DFT results

In3BN4 (P-43m) by PBEsol → mass per unit volume 6.881 g/cc, average nearest-neighbor distance 1.829 Å, unit-cell edge length a 4.630 Å, mean B–neighbor distance (4 nearest neighbors) 1.632 Å, mean In–neighbor distance (4 nearest neighbors) 2.158 Å
2H-WSe2 (P63/mmc), Ta substituting for W, under +0.8% of biaxial strain in the (0001) plane, 25% Ta by MS2 → computed largest gap near EF 0.317 eV, computed energy gap between occupied and unoccupied states 0.000 eV; vs measured: WSe2 (P63/mmc): band gap 1.2 eV (n-type)
tantalum diphosphide(100) surface (C2/m), 7.7 Å film by PBEsol → average nearest-neighbor distance 2.388 Å, vertical distance between the film's topmost and bottommost nuclei 6.081 Å, closest atom–atom distance 2.180 Å
ordered Cd0.2Zn0.8Se (R3m) by PBEsol → E_form -0.63 eV atom⁻¹